First-principles data

## HfNb₃P₂ [No. 107]
HSE06 hybrid DFT results
calculated band gap: 0.0 eV

## LaGe₅ [No. 71], +1.5% isotropic strain within the (100) plane
r2SCAN meta-GGA results
electronic density of states near the Fermi level (within about 0.2 eV): 0.408 states/eV per atom
E(ε) − E(0): 4.363 meV/atom
direction-averaged in-plane stress σip (positive for tension): 2.148 GPa

## Cs₂MoO₂S₂ [No. 15]
DFT (PBEsol) results
calculated minimum direct band gap: 2.434 eV

## selenium (Se) [No. 12], under 4 GPa pressure
MS2 results
calculated band gap: 0.0 eV
measured: Se (P3121) at ambient pressure: band gap = 1.81 eV

## RuPdP [No. 216]
BLYP results
electronic density of states near the Fermi level (within about 0.2 eV): 0.499 states/eV per atom
average electron speed at the Fermi level: 5.871 10⁵ m/s
polycrystalline shear modulus in the Voigt-Reuss-Hill approximation: 55.91 GPa
E_VRH: 150.5 GPa
c11: 319.1 GPa
c12: 85.10 GPa

## InAlBAs₃ [No. 31], at the lattice parameters of InAlBP₃
TASK results
calculated minimum direct band gap: 0.753 eV

## CuHg₂ScSe₄ [No. 82], at the lattice parameters of CuHg₂AlSe₄
SevenNet-l3i5 (machine-learned potential) results
lowest Γ-point phonon frequency excluding acoustic modes (imaginary reported as negative): 17.98 cm⁻¹

## TaNbV₃ [No. 8]
r2SCAN meta-GGA results
volume per atom: 15 A^3/atom

## Ga₄SiO₈ [No. 12], +4.5% isotropic strain within the (001) plane
r2SCAN+D4 results
mean clamped-ion dielectric constant: 3.600
long-wavelength index of refraction (isotropic average): 1.897

## Cs4SeTe [P4/mmm]
PET-MAD-S 1.6 (machine-learned potential) results
lowest Γ-point phonon frequency excluding acoustic modes (imaginary reported as negative): 30.85 cm⁻¹

## GaSc₃SeTe₅ [No. 6]
rVV10 results
calculated band gap: 0.0 eV

## In₂Al₂SbAs₃ [No. 115], +1.5% [001] uniaxial strain
r2SCAN meta-GGA results
lowest Γ-point phonon frequency excluding acoustic modes (imaginary reported as negative): 39.84 cm⁻¹

## HfRh2Zn [Immm]
WC results
electronic density of states near the Fermi level (within about 0.4 eV): 0.269 states/eV per atom

## Y₆InBiO₂ [No. 225], -0.5% [110] uniaxial strain
r2SCAN meta-GGA results
lowest Γ-point phonon frequency excluding acoustic modes (imaginary reported as negative): 63.12 cm⁻¹

## MgCuGa [P-62m]
DFT (PBEsol) results
volume per atom: 16 A^3/atom

## Y3Al [Pm-3m]
DFT-LDA results
volume per atom: 25 A^3/atom

## SrMg₂Cu [No. 160], at the lattice parameters of SrMg₂Pt
HSE06 hybrid DFT results
electronic density of states near the Fermi level (within about 0.2 eV): 0.576 states/eV per atom
average electron speed at the Fermi level: 6.419 10⁵ m/s

## HfTaVSi6 [P2]
r2SCAN meta-GGA results
formation energy from the elements: -0.4 eV/atom

## elpasolite CLYB
DFT (PBEsol) results
lowest Γ-point phonon frequency excluding acoustic modes (imaginary reported as negative): 15.78 cm⁻¹

## Ti₄Mn [No. 87]
SevenNet-l3i5 (machine-learned potential) results
polycrystalline shear modulus in the Voigt-Reuss-Hill approximation: 10.03 GPa
E_VRH: 29.27 GPa
c11: 148.3 GPa
c12: 107.7 GPa
c13: 96.59 GPa
c33: 189.6 GPa

## CsLiSe [No. 129]
LDA (VWN) results
harmonic mean of the directional hole effective masses: 0.912 m0

## In₄Al₃P₆Sb [No. 8]
DFT (PBEsol) results
remark: doubtful
static dielectric constant ε0: 13

## TiCrSe₂ [No. 162]
DFT (PBEsol) results
remark: doubtful
magnetic moment: 0.6 Bohr magnetons per atom

## cesium strontium iodide (CsSrI₃) [No. 63]
DFT (PBEsol) results
remark: without LO-TO splitting
highest optical phonon frequency at Γ: 131 cm⁻¹